{"compound": "Cs4BeSb2", "space_group": "R-3m, no. 166", "method": "r2SCAN+rVV10", "calculated bandgap energy [eV]": 1.4}
{"compound": "Cs3AuO", "space_group": "P63/mmc", "method": "r²SCAN", "formation energy per atom [eV per atom]": -0.8}
{"compound": "Cs2CaCl4", "space_group": "I4/mmm, no. 139", "method": "HSE06, on the structure from r2SCAN+rVV10", "optical dielectric constant ε∞ calculated with HSE06": 2.47}
{"compound": "KBaScH6", "space_group": "P-6", "method": "r2SCAN+rVV10", "formation energy per atom [eV per atom]": -0.5}
{"compound": "K4PdAuH8", "space_group": "C2/m, no. 12", "method": "r2SCAN+rVV10", "mass per unit volume [g cm⁻³]": 3.03, "energy relative to competing phases [meV per atom]": 48, "E_coh per atom [eV per atom]": 2.44, "DOS at EF [per eV per atom]": 0.23}
{"compound": "KNaHg2F6", "space_group": "R3, no. 146", "method": "r2SCAN+rVV10", "magnetization M [Bohr magnetons per atom]": 0.0}
{"compound": "YbIn2Sn", "space_group": "P4/mmm, no. 123", "method": "r²SCAN", "formation energy per atom [eV per atom]": -0.5}
{"compound": "SnICl", "space_group": "Pnma, no. 62", "method": "r2SCAN+rVV10", "mass per unit volume [g cm⁻³]": 4.93, "E_coh per atom [eV per atom]": 2.97}